| Formula | Symmetry | System | Functional | Remark | Result |
|---|---|---|---|---|---|
| Ag$_{2}$Pd$_{5}$La(100) | I4/mmm | film thickness 6.2 Å | HSE | - | density of states within about 0.2 eV of the Fermi level 0.207 states/eV per atom |
| SnIr | P$\bar{3}$m1 | aluminum at the tin position, on 1 of 18 sublattice sites | r²SCAN | - | substitution energy -0.27 eV |
| RbSc5Te8 | C2/m | neutral Te vacancy (site 2 of 4), 28-atom cell | vdW-DF | doubtful: the moment doesn't fit the electron count, so bands are partly filled on this k-mesh | calculated widest gap near the Fermi level 0.551 eV; calculated gap between filled and empty levels 0.000 eV |
| InScTe$_{3}$ | Cc | - | r2SCAN+rVV10 | - | lattice constant a 4.281 Å; lattice constant b 21.83 Å; lattice constant c 7.066 Å |
| HgPdCs$_{2}$Cl$_{6}$(100) | I4/mmm | film thickness 3.7 Å | GGA-PBEsol | - | surface energy 0.19 J/m2 |
| Al$_{3}$In$_{3}$P$_{5}$Sb | P3m1 | lead at the aluminum position (site 2 of 3), on 1 of 12 sublattice sites | r2SCAN-L | doubtful: it includes the strain energy of another functional's geometry | substitution energy 1.60 eV |
| Zn$_{2}$Rh$_{4}$Sr$_{3}$(110) | C2/m | film thickness 8.0 Å | MS-PBEl | - | work function 2.82 eV |
| Bi$_{2}$NiZr$_{4}$(101) | I4/mcm | film thickness 9.2 Å | r2SCAN+rVV10 | - | work function 3.53 eV |
| Bi$_{2}$Sr$_{4}$Sb | I$\bar{4}$2d | neutral antimony vacancy, 28 atoms per supercell, pure elements as reference | r²SCAN | - | formation energy 0.84 eV |
| Cu$_{2}$Fe$_{3}$Ni$_{3}$ | Cmmm | - | GGA-PBEsol | - | volume 11.0 Å³/atom |
| SnV$_{7}$(100) | I4/mmm | film thickness 6.4 Å | r2SCAN+SOC | doubtful: it includes the strain energy of another functional's geometry | surface energy 2.45 J/m2 |
| AuBa$_{2}$N | R3m | - | HSE | - | formation energy -0.51 eV/atom |
| Ga$_{5}$MnZr | P4/mmm | neutral zirconium-on-gallium antisite defect (11-fold site), 28-atom supercell | r²SCAN | - | density of states within about 0.4 eV of the Fermi level 0.375 states/eV per atom; spin polarisation near the Fermi level -11.58 %; net spin moment of the cell 8.417 μB; largest spin moment on one atom 2.853 μB |
| La2Au3AgSi4 | P-4m2 | In substituting for Au (5-fold site), 1 in 12 | GGA-PBEsol | - | substitution energy 1.50 eV |
| FeCo3 | I4/mmm | - | HSE | - | calculated band gap 0.00 eV |
| Mo$_{3}$V$_{4}$Ti | P4/mmm | - | rMS-RPBEl | - | density of states within about 0.4 eV of the Fermi level 1.241 states/eV per atom |